[r²SCAN] Cu2MgSiSe2S2 (space group Fmm2): energy above the convex hull = 25 meV/atom, atomization energy per atom = 3.88 eV atom⁻¹, volumetric mass density = 4.13 g/cm³